Computed values

| Compound | Space group | Case | Method | Remark | Result |
|---|---|---|---|---|---|
| pyridine adsorbed on a free monolayer of MoSe2 | - | associative (non-dissociative) adsorption at 0.66 nm⁻² | ωB97M-V//r2SCAN+rVV10 | not checked against measurements | energy of adsorption, negative when adsorption is favorable -0.57 eV |
| α-cristobalite SiO2(101) with 4.9 single silanols per nm² | - | band of the skeletal bend at CH bonded to two C and Zr (mixed with the bend of CH bonded to two C and Zr; skeletal bend at Zr bonded to five C, two N and O; the higher in wavenumber of 2 such; 2 modes per cell) at the reacting site after the step O-SiMe3* + ZrCp(NMe2)3 → O-Zr(C5H5)(NMe2)2* + SiMe3(NMe2) (earlier: SiMe3(NMe2) binds at O-H and loses NMe2 as HNMe2), 1.6 nm² cell | rev-vdW-DF2 | not checked against measurements; the product may have lower forms | I_IR per cell (E ⊥ surface) 0.4 km/mol |
| wurtzite AlN | P63mc | B on Al's site next to S on N's site, charge -1, atom: Al with 3 N at 1.86 to 1.87 Å and 1 S at 2.17 Å, 2.2 Å from the defect | PBEsol ΔSCF on r2SCAN geometries | such values missed their lab check, which had only other elements | Al 2p binding energy shift with respect to the pristine bulk -0.45 eV |
| SiHCl3 adsorbed on bare GaAs(110) | - | coverage 0.74 per nm², intact | RPBE-D3//r2SCAN+rVV10 | the same calculation in r2SCAN+rVV10 missed its lab check; at best metastable, as a reacted form is lower in r2SCAN+rVV10 | energy of adsorption, negative when adsorption is favorable -0.39 eV |
| bare, unpassivated (10-10) GaN | - | C atom (bonded to O and 2 C) of intact adsorbed hexafluoroacetylacetone (enol), adsorbate coverage of 1.01 per nm² | PBEsol ΔSCF on r2SCAN+rVV10 geometries | its lab check passed, but had no case like this; at best metastable, as a reacted form is lower; less sure, as electrons probably drifted into a level that the hole pulls down | C 1s core ionization energy (relative to the vacuum level of the surface with no adsorbate, calibrated using one experimental peak) 291.92 eV |
| polar orthorhombic (Pca21) HfO2 with Lu on 6.25% of the cation sites and compensating vacancies on 1.56% of the O sites | - | (111) film at -2% biaxial strain, one quasi-random Hf30Lu2O63 cell, uniform polarization reversal with oxygen crossing the cation planes, through Pbcm | r2SCAN+rVV10 | this method missed its lab check; real films switch at far lower fields | theoretical intrinsic coercivity from the steepest slope of the polarization-reversal path, forward 18.9 MV/cm; E_c (intrinsic, max. path slope, backward) 18.4 MV/cm |
| gaseous Co(NH2)(iPr-amd) | - | name: amido(N,N'-diisopropylacetamidinato)cobalt | ωB97X-D3(BJ) | - | zero-point vibrational energy 7.353 eV |
| bare Ge(100), with buckled dimers (p(2×2)) | - | reaction H2S → SH* + H* (dissociative adsorption), 1.28 nm² cell | RPBE//r2SCAN+rVV10 | not checked against measurements | reactant adsorption energy (negative if bound) -0.25 eV; reaction energy ΔE, separated reactants → product -0.84 eV; E_rxn at the most stable site found (product vs. separated reactants) -1.02 eV |
| hydroxylated monoclinic HfO2(-111), with 2.3 terminal OH and 2.3 bridging OH per nm² | - | band of the antisymmetric deformation of CH3 bonded to C (mixed with the scissor of CH2 bonded to two C; 2 modes per cell) at the reacting site after the step O-H* + Si(nPr)Cl3 → O-Si(nPr)Cl2* + HCl, 1.3 nm² cell | PBEsol | not checked against measurements; the product may have lower forms; rough, from few k-points | I_IR per cell (in-plane, x + y) 15 km/mol |
| diffusion of the interstitial H along the coincidence interface of Al-terminated θ-CuAl2(001) with Ta-terminated WC-type TaN(0001) | - | surface cell ratio 3:15, misorientation 15°, ε1 = 0.1% and ε2 = -3.7% in TaN | RPBE | the same calculation in r2SCAN missed its lab check; an idealized interface | migration activation energy E_a,m parallel to [010] 0.61 eV; migration activation energy E_a,m parallel to [-100] 0.61 eV; minimum migration barrier over directions, relative to the bulk value 0.49 eV; migration barrier in the easiest direction minus the bulk's, plus the segregation energy 0.20 eV |
| 4H-silicon carbide | P6_3mc | P(C)–B(C) center, 4H host, spin-1/2 pair with charge +1 on two quasi-cubic carbon sites, roughly C1 symmetry | DD-PBE0 on HSE06 geometries | - | summed spin population Σρ(B) 0.31 electrons; summed spin population Σρ(C) 0.39 electrons; summed spin population Σρ(P) 0.08 electrons; summed spin population Σρ(Si) 0.22 electrons |
| Ga vacancy near the interface of SiO2 on the polar faces of GaN | - | 3.3 Å into the GaN from interface 1 (Ga-face (0001) GaN against SiO2), site bonded to 4 N | r2SCAN | one site in one model; not converged with the cell's size; the same calculation in HSE06 missed its lab check | effective correlation energy U for defect charge q = -1 0.56 eV; effective correlation energy U for defect charge q = -2 0.51 eV |